DFT results

HISS predicts that NaAlSe₂(001) (C2/m, No. 12) (5.6 Å film) has an electron affinity of 3.44 eV.
r2SCAN gives a Cl_Ge center in B20 RuGe (6.25% Cl) a cell parameter a of 4.875 Å, an average nearest-neighbor distance at the 13-coordinate dopant site of 2.882 Å and a lattice volume change on a per-atom basis of 1.298 %.
SevenNet-0 (machine-learned potential) predicts that Zr₅Ni₂(100) (C2/c, No. 15) (7.6 Å film) has a surface energy σ of 1.84 J m⁻².
PBEsol gives Fe2Co2Pd (I4/mmm) a shear sound speed (polycrystalline) of 3.012 km/s and an elastic-constant Debye temperature T_D of 442.1 K.